First-principles data

hexagonal Mg4IrPdGe2 (space group P-6m2), neutral Mg vacancy defect (next to 3 Ge, 1 Ir, 4 Mg and 3 Pd), calculated in a cell of 32 atoms
functional: r2SCAN
average nearest-neighbor outward relaxation at the defect site: -0.165 Å
displacement d_max of the most displaced host atom: 0.559 Å

triclinic Sr2CaPt6PdB2 (space group P-1), neutral antisite Pt on the B sublattice, calculated in a cell of 36 atoms
functional: r2SCAN
average nearest-neighbor outward relaxation at the defect site: 0.322 Å
displacement d_max of the most displaced host atom: 0.461 Å